Computed values

With rev-vdW-DF2, we obtain for SnCl4/RuAl(110), clean surface (non-dissociative adsorption, θ = 1.00 nm⁻²) (remark: partly dissociated, with a bond stretched by over 18%; at best metastable, as a reacted form is lower in r2SCAN+rVV10) a closest bonding distance of adsorbate Sn to surface Ru of 2.56 angstrom.